Simulation summary

With r2SCAN+rVV10, we obtain for Ba2Se3 (space group C2/m) a shear modulus G of 9.8 GPa, an elastic modulus (E) of 27.2 GPa, a Poisson's ratio ν of 0.38, a volumetric mass density of 5.05 g/cm^3, a bulk modulus of elasticity of 37.8 GPa and a Ranganathan–Ostoja-Starzewski anisotropy index of 32.
Calculations on C22H23ClN2O3 (space group P1) with r2SCAN+rVV10 yield a shear modulus G of 6.5 GPa, an elastic modulus (E) of 16.7 GPa, a Poisson's ratio ν of 0.28, a volumetric mass density of 1.48 g/cm^3, a bulk modulus of elasticity of 12.2 GPa and a Ranganathan–Ostoja-Starzewski anisotropy index of 2.9.
Calculations on Ti5Ir4In (space group P4/mmm) with r²SCAN yield a shear modulus G of 86.8 GPa, an elastic modulus (E) of 225 GPa, a Poisson's ratio ν of 0.29, a volumetric mass density of 11.8 g/cm^3, a bulk modulus of elasticity of 181 GPa and a Ranganathan–Ostoja-Starzewski anisotropy index of 0.28.
With r2SCAN+rVV10, we obtain for MnCr2Se6 (space group C2/m) a shear modulus G of 20.5 GPa, an elastic modulus (E) of 53.6 GPa, a Poisson's ratio ν of 0.30, a volumetric mass density of 5.71 g/cm^3, a bulk modulus of elasticity of 42.1 GPa and a Ranganathan–Ostoja-Starzewski anisotropy index of 1.7.
With r2SCAN+U, we obtain for Mg6CoVO8 (space group P4/mmm) a shear modulus G of 123 GPa, an elastic modulus (E) of 299 GPa, a Poisson's ratio ν of 0.21, a volumetric mass density of 4.20 g/cm^3, a bulk modulus of elasticity of 172 GPa and a Ranganathan–Ostoja-Starzewski anisotropy index of 0.03.
With r²SCAN, we obtain for PtAgB (space group R-3m) a shear modulus G of 42.6 GPa, an elastic modulus (E) of 114 GPa, a Poisson's ratio ν of 0.34, a volumetric mass density of 12.6 g/cm^3, a bulk modulus of elasticity of 118 GPa and a Ranganathan–Ostoja-Starzewski anisotropy index of 1.6.
Calculations on ordered ScIn0.2Ga0.8 (space group P4/mmm) with r²SCAN yield a shear modulus G of 34.7 GPa, an elastic modulus (E) of 90.9 GPa, a Poisson's ratio ν of 0.31, a volumetric mass density of 5.29 g/cm^3, a bulk modulus of elasticity of 79.8 GPa and a Ranganathan–Ostoja-Starzewski anisotropy index of 4.7.
With r2SCAN+rVV10, we obtain for InTi4Se8 (space group R-3m) a shear modulus G of 27.4 GPa, an elastic modulus (E) of 64.3 GPa, a Poisson's ratio ν of 0.17, a volumetric mass density of 5.02 g/cm^3, a bulk modulus of elasticity of 26.5 GPa and a Ranganathan–Ostoja-Starzewski anisotropy index of 2.0.
With r²SCAN, we obtain for Cu5Au (space group P-62m) a shear modulus G of 43.0 GPa, an elastic modulus (E) of 118 GPa, a Poisson's ratio ν of 0.38, a volumetric mass density of 11.3 g/cm^3, a bulk modulus of elasticity of 159 GPa and a Ranganathan–Ostoja-Starzewski anisotropy index of 0.33.
Calculations on Ho2InGe2 (space group P4/mbm) with r²SCAN yield a shear modulus G of 33.6 GPa, an elastic modulus (E) of 87.8 GPa, a Poisson's ratio ν of 0.31, a volumetric mass density of 8.79 g/cm^3, a bulk modulus of elasticity of 74.3 GPa and a Ranganathan–Ostoja-Starzewski anisotropy index of 1.1.
Calculations on CaLaMg2 (space group Fm-3m) with r²SCAN yield a shear modulus G of 19.1 GPa, an elastic modulus (E) of 47.6 GPa, a Poisson's ratio ν of 0.24, a volumetric mass density of 3.00 g/cm^3, a bulk modulus of elasticity of 30.9 GPa and a Ranganathan–Ostoja-Starzewski anisotropy index of 2.0.
With r2SCAN+rVV10, we obtain for CsTlWS4 (space group P21/m) a shear modulus G of 7.5 GPa, an elastic modulus (E) of 20.0 GPa, a Poisson's ratio ν of 0.33, a volumetric mass density of 5.09 g/cm^3, a bulk modulus of elasticity of 19.6 GPa and a Ranganathan–Ostoja-Starzewski anisotropy index of 2.0.
With r²SCAN, we obtain for Li3Nd2(BO3)3 (space group P21/c) a shear modulus G of 45.6 GPa, an elastic modulus (E) of 120 GPa, a Poisson's ratio ν of 0.32, a volumetric mass density of 4.61 g/cm^3, a bulk modulus of elasticity of 107 GPa and a Ranganathan–Ostoja-Starzewski anisotropy index of 0.36.
With r²SCAN, we obtain for MnCr2S4 (space group C2/m) a shear modulus G of 45.3 GPa, an elastic modulus (E) of 112 GPa, a Poisson's ratio ν of 0.24, a volumetric mass density of 3.91 g/cm^3, a bulk modulus of elasticity of 70.0 GPa and a Ranganathan–Ostoja-Starzewski anisotropy index of 0.33.
With r2SCAN+U+rVV10, we obtain for Ge2MoF8 (space group P-1) a shear modulus G of 13.1 GPa, an elastic modulus (E) of 33.2 GPa, a Poisson's ratio ν of 0.26, a volumetric mass density of 4.19 g/cm^3, a bulk modulus of elasticity of 21.9 GPa and a Ranganathan–Ostoja-Starzewski anisotropy index of 1.5.
With r2SCAN+U, we obtain for V2SiO5 (space group Fddd) a shear modulus G of 73.0 GPa, an elastic modulus (E) of 195 GPa, a Poisson's ratio ν of 0.34, a volumetric mass density of 3.88 g/cm^3, a bulk modulus of elasticity of 195 GPa and a Ranganathan–Ostoja-Starzewski anisotropy index of 0.50.
Calculations on V6WRh (space group Cmmm) with r²SCAN yield a shear modulus G of 68.6 GPa, an elastic modulus (E) of 187 GPa, a Poisson's ratio ν of 0.36, a volumetric mass density of 9.09 g/cm^3, a bulk modulus of elasticity of 227 GPa and a Ranganathan–Ostoja-Starzewski anisotropy index of 0.93.
Calculations on CaVO2(PO4) (space group P21/c) with r²SCAN yield a shear modulus G of 39.8 GPa, an elastic modulus (E) of 104 GPa, a Poisson's ratio ν of 0.31, a volumetric mass density of 3.41 g/cm^3, a bulk modulus of elasticity of 88.1 GPa and a Ranganathan–Ostoja-Starzewski anisotropy index of 1.2.
Calculations on FeIrO5 (space group P-1) with r2SCAN+U yield a shear modulus G of 65.8 GPa, an elastic modulus (E) of 160 GPa, a Poisson's ratio ν of 0.22, a volumetric mass density of 6.86 g/cm^3, a bulk modulus of elasticity of 90.2 GPa and a Ranganathan–Ostoja-Starzewski anisotropy index of 1.1.
With r²SCAN, we obtain for Fe5CoGe6 (space group P2/m) a shear modulus G of 73.0 GPa, an elastic modulus (E) of 183 GPa, a Poisson's ratio ν of 0.25, a volumetric mass density of 7.40 g/cm^3, a bulk modulus of elasticity of 124 GPa and a Ranganathan–Ostoja-Starzewski anisotropy index of 0.21.
Calculations on Hf2TiNbC4 (space group P2/m) with r²SCAN yield a shear modulus G of 205 GPa, an elastic modulus (E) of 490 GPa, a Poisson's ratio ν of 0.19, a volumetric mass density of 9.78 g/cm^3, a bulk modulus of elasticity of 266 GPa and a Ranganathan–Ostoja-Starzewski anisotropy index of 0.01.
With r2SCAN+rVV10, we obtain for alpha-GaGeTe a shear modulus G of 22.7 GPa, an elastic modulus (E) of 55.5 GPa, a Poisson's ratio ν of 0.22, a volumetric mass density of 5.40 g/cm^3, a bulk modulus of elasticity of 29.4 GPa and a Ranganathan–Ostoja-Starzewski anisotropy index of 1.6. In experiments on it, the density is 5.46 g/cm³ (rhombohedral, calculated from lattice parameters, X-ray).
Calculations on ScHfFe4 (space group F-43m) with r²SCAN yield a shear modulus G of 85.1 GPa, an elastic modulus (E) of 212 GPa, a Poisson's ratio ν of 0.24, a volumetric mass density of 8.54 g/cm^3, a bulk modulus of elasticity of 138 GPa and a Ranganathan–Ostoja-Starzewski anisotropy index of 0.12.
Calculations on C3H10N10O (space group P-1) with r2SCAN+rVV10 yield a shear modulus G of 8.5 GPa, an elastic modulus (E) of 22.0 GPa, a Poisson's ratio ν of 0.30, a volumetric mass density of 1.65 g/cm^3, a bulk modulus of elasticity of 14.2 GPa and a Ranganathan–Ostoja-Starzewski anisotropy index of 3.5.